Within RPBE//rev-vdW-DF2, SiH₂F₂* → SiHF₂* + H* on Ir(111) (remark: it probably has a faster way to split; no saddle, as the path falls straight to the products; a reactant or product has no intact minimum) is found to have a top of the proposed energy profile, with the gas-phase reactant as the zero of energy of -0.61 eV.

the reaction WO2Br2* → WOBr2* + O* on W(110) was studied in r2SCAN+rVV10//rev-vdW-DF2 (remark: the same calculation in rev-vdW-DF2 missed its lab check; the barrier may be far too high, as the path may not begin at the reactant's lowest pose; no saddle, as the path falls straight to the products; further bonds break past the saddle), where its top of the proposed energy profile, with the gas-phase reactant as the zero of energy equals -4.83 eV.

Within RPBE//rev-vdW-DF2, the reaction AlH3(N(CH3)3)* → AlH2(N(CH3)3)* + H* on Ru(0001) precovered with 13.8 Al per nm² (1.02 nm² surface supercell) (remark: the surface itself rearranges; no saddle, as the path falls straight to the products; further bonds break past the saddle) is found to have a top of the proposed energy profile, with the gas-phase reactant as the zero of energy of 0.00 eV.

the reaction HF* → F* + H* on N-terminated ε-TaN(10-11) was studied in r2SCAN+rVV10//rev-vdW-DF2 (remark: the same calculation in rev-vdW-DF2 missed its lab check; no saddle, as the path falls straight to the products; a reactant or product has no intact minimum), where its top of the proposed energy profile, with the gas-phase reactant as the zero of energy equals -0.97 eV.

Within RPBE//rev-vdW-DF2, the reaction RuO4* → RuO3* + O* on Al-terminated RuAl(100) precovered with 2.8 CH3CH(CH2)CH3 per nm² (1.07 nm² surface supercell) (remark: the barrier may be too high, as the path starts above the reactants' lowest state; no saddle, and the path may rise further) is found to have a top of the proposed energy profile, with the gas-phase reactant as the zero of energy of -4.40 eV.

Within RPBE//rev-vdW-DF2, the reaction Al(CH3CH(CH2)CH3)2(CH2CHCH2)* → Al(CH3CH(CH2)CH3)2* + CH2CHCH2* on Al/Co-terminated CoAl(110) (remark: no saddle, as the path falls straight to the products; the top lies below the separated reactants or products) is found to have a top of the proposed energy profile, with the gas-phase reactant as the zero of energy of -0.96 eV.

ZnI₂* → ZnI* + I* on Mo(110) was studied in optB88-vdW//rev-vdW-DF2 (remark: the same calculation in rev-vdW-DF2 missed its lab check; the barrier may be far too high, as the path may not begin at the reactant's lowest pose; the path may not begin at the reactant's pose; no saddle, as the path falls straight to the products), where its top of the proposed energy profile, with the gas-phase reactant as the zero of energy equals -2.97 eV.

the decomposition of chemisorbed or physisorbed CH₃I to surface-bound CH₃ and I on Hf/N-terminated HfN(100) was studied in rev-vdW-DF2 (remark: this method missed its lab check; no saddle, as the path falls straight to the products; a reactant or product has no intact minimum), where its top of the proposed energy profile, with the gas-phase reactant as the zero of energy equals -0.84 eV.

Within optB88-vdW//rev-vdW-DF2, SiH₂Cl₂* → SiHCl₂* + H* on Rh(111) (remark: the same calculation in rev-vdW-DF2 missed its lab check; it probably has a faster way to split; no saddle was found on the path; a reactant or product has no intact minimum) is found to have a top of the proposed energy profile, with the gas-phase reactant as the zero of energy of -0.42 eV.

the reaction Al(CH3)Cl2* → AlCl2* + CH3* on Ni(111) was studied in optB88-vdW//rev-vdW-DF2 (remark: the same calculation in rev-vdW-DF2 missed its lab check; no saddle, as the path falls straight to the products), where its top of the proposed energy profile, with the gas-phase reactant as the zero of energy equals -1.50 eV.

the reaction Br2* → 2 Br* on Al-terminated γ-TiAl(110) was studied in RPBE//rev-vdW-DF2 (remark: no saddle, as the path falls straight to the products; a reactant or product has no intact minimum), where its top of the proposed energy profile, with the gas-phase reactant as the zero of energy equals -2.39 eV.

the reaction Si3H8* → SiH3SiH2SiH2* + H* on Si-terminated Mo5Si3(110) was studied in optB88-vdW//rev-vdW-DF2 (remark: the same calculation in rev-vdW-DF2 missed its lab check; it probably has a faster way to split; no saddle, as the path falls straight to the products; a reactant or product has no intact minimum; further bonds break past the saddle), where its top of the proposed energy profile, with the gas-phase reactant as the zero of energy equals -1.75 eV.

Within optB88-vdW//rev-vdW-DF2, Cl loss from SiClI₃* to give SiI₃* and Cl* on the Si-terminated (210) facet of TiSi (axis convention b < c < a) (remark: the same calculation in rev-vdW-DF2 missed its lab check; an earlier saddle may be higher; it probably has a faster way to split; no saddle was found on the path) is found to have a top of the proposed energy profile, with the gas-phase reactant as the zero of energy of -2.37 eV.

Within rev-vdW-DF2, SiH₂Cl₂* → SiHCl₂* + H* on Co(0001) (remark: this method missed its lab check; it probably has a faster way to split; no saddle was found on the path; a reactant or product has no intact minimum; further bonds break past the saddle) is found to have a top of the proposed energy profile, with the gas-phase reactant as the zero of energy of -0.32 eV.

Within RPBE//rev-vdW-DF2, the decomposition of chemisorbed or physisorbed Si₃H₈ to surface-bound SiH₃SiH₂SiH₂ and H on Co/Si-terminated CoSi(100) (remark: it probably has a faster way to split; no saddle was found on the path) is found to have a top of the proposed energy profile, with the gas-phase reactant as the zero of energy of -1.89 eV.

Within RPBE//rev-vdW-DF2, the reaction Al(CH3)3* → Al(CH3)2* + CH3* on Al/Ni-terminated NiAl(110) precovered with 8.5 CO per nm² (0.94 nm² surface supercell) (remark: the barrier may be far too high, as the top wasn't joined to the reactant; any barrier to entering the layer is left out; no saddle, as the path falls straight to the products) is found to have a top of the proposed energy profile, with the gas-phase reactant as the zero of energy of 1.52 eV.

Within optB88-vdW//rev-vdW-DF2, chlorine transfer to the surface (SiH₂Cl₂* → SiH₂Cl* + Cl*) on Si-terminated C54-TiSi₂(111) with an initial Ti adatom density of 17.6 nm⁻² (1.36 nm² surface supercell) (remark: the same calculation in rev-vdW-DF2 missed its lab check on clean surfaces' barriers; the program warned about an electronic state; no saddle, as the path falls straight to the products; a reactant or product has no intact minimum; further bonds break past the saddle) is found to have a top of the proposed energy profile, with the gas-phase reactant as the zero of energy of -0.64 eV.

Within r2SCAN+rVV10//rev-vdW-DF2, the dissociation step *I2 → 2 *I on the (110) facet of IrAl terminated by both Al and Ir (remark: the same calculation in rev-vdW-DF2 missed its lab check; no saddle, as the path falls straight to the products; a reactant or product has no intact minimum) is found to have a top of the proposed energy profile, with the gas-phase reactant as the zero of energy of -1.21 eV.

Within RPBE//rev-vdW-DF2, the reaction Cu(dmap)2* → Cu(dmap)* + dmap* on Al-terminated θ-CuAl2(001) precovered with 1.6 dmap per nm² (1.83 nm² cell, dmap: 1-dimethylamino-2-propoxide) (remark: the surface itself rearranges; the layer rearranges into a higher form than its reference, and a lower one may exist; the barrier may be far too high, as the top wasn't joined to the reactant; no saddle, as the path falls straight to the products) is found to have a top of the proposed energy profile, with the gas-phase reactant as the zero of energy of 0.72 eV.

O₂* → 2 O* on Si-terminated PtSi(011) (b < a < c setting) was studied in r2SCAN+rVV10//rev-vdW-DF2 (remark: the same calculation in rev-vdW-DF2 missed its lab check; it probably has a faster way to split; no saddle, as the path falls straight to the products; a reactant or product has no intact minimum), where its top of the proposed energy profile, with the gas-phase reactant as the zero of energy equals -2.77 eV.

Within optB88-vdW//rev-vdW-DF2, the decomposition of chemisorbed or physisorbed Si₂H₆ to surface-bound SiH₃SiH₂ and H on Co/Si-terminated CoSi₂(110) (remark: the same calculation in rev-vdW-DF2 missed its lab check; it probably has a faster way to split; no saddle was found on the path; a reactant or product has no intact minimum; further bonds break past the saddle) is found to have a top of the proposed energy profile, with the gas-phase reactant as the zero of energy of -0.36 eV.

Within optB88-vdW//rev-vdW-DF2, the reaction Al(CH3CH(CH3)O)(C2H5)2* → Al(CH3CH(CH3)O)(C2H5)* + C2H5* on Al-terminated Al3Ti(110) (remark: the same calculation in rev-vdW-DF2 missed its lab check; no saddle, as the path falls straight to the products; a reactant or product has no intact minimum) is found to have a top of the proposed energy profile, with the gas-phase reactant as the zero of energy of -2.01 eV.

SiI₂(ads) → SiI(ads) + I(ads) on Si-terminated NiSi₂(111) was studied in optB88-vdW//rev-vdW-DF2 (remark: the same calculation in rev-vdW-DF2 missed its lab check; no saddle, as the path falls straight to the products; a reactant or product has no intact minimum), where its top of the proposed energy profile, with the gas-phase reactant as the zero of energy equals -2.14 eV.

Within optB88-vdW//rev-vdW-DF2, the reaction O2* → 2 O* on Al-terminated Al3Ta(110) (remark: the same calculation in rev-vdW-DF2 missed its lab check; it probably has a faster way to split; no saddle, as the path falls straight to the products; a reactant or product has no intact minimum) is found to have a top of the proposed energy profile, with the gas-phase reactant as the zero of energy of -3.04 eV.

BH₂I* → BH₂* + I* on Cu(111) was studied in RPBE//rev-vdW-DF2 (remark: no saddle, as the path falls straight to the products; a reactant or product has no intact minimum), where its top of the proposed energy profile, with the gas-phase reactant as the zero of energy equals -0.52 eV.

Within r2SCAN+rVV10//rev-vdW-DF2, the elementary step Si₂H₆_ad → 2 SiH₃_ad on Si-terminated TaSi₂(101̄2) (remark: the same calculation in rev-vdW-DF2 missed its lab check; it probably has a faster way to split; no saddle, as the path falls straight to the products) is found to have a top of the proposed energy profile, with the gas-phase reactant as the zero of energy of -1.37 eV.